Calculated properties

## orthorhombic InN4Sc3 in Pmmn, orthorhombic, substitutional manganese on the scandium site (site 2 of 3), 1 of 12 replaced
DFT (PBEsol) results
remark: doubtful
ΔE_sub: 4.15 eV

## BiAlO3 in P4mm, Cd substituting for Al, 1 in 8
DFT (PBEsol) results
ΔE_sub: 6.74 eV